Simulation summary

When RbScHBP2O9 [P-1, #2] is calculated with DFT-r2SCAN, the electron effective mass m* is 33.00 mₑ.

We ran DFT-r2SCAN on BaMgAu4In2 [R-3m] and found that its unscreened free-carrier plasma energy ħω_p is 5.45 eV, its smallest principal Drude plasma energy ħω_p is 2.71 eV, its lowest plasmon energy is 9.71 eV, its Q_LSP (−ε′/ε″) at 633 nm is 0.24, its α_s (opaque sample) is 30 % and its T_vis of a 10 nm film is 19 %.

When AlHSe [Pnnm] is calculated with r2SCAN+rVV10, the 3p orbital population per Al atom (occupied states) is 1.6, the 1s orbital population per H atom (occupied states) is 1.2, the occupied H 1s band centre relative to the VBM is -2.20 eV, the 4p orbital population per Se atom (occupied states) is 4.6 and the occupied Se 4p band centre relative to the VBM is -2.09 eV.

We ran DFT-r2SCAN on intermetallic BaPdZn2Ga [Imm2, #44] and found that its R(450 nm) is 53 %, its R(550 nm) is 59 %, its R(633 nm) is 66 % and its R(650 nm) is 66 %.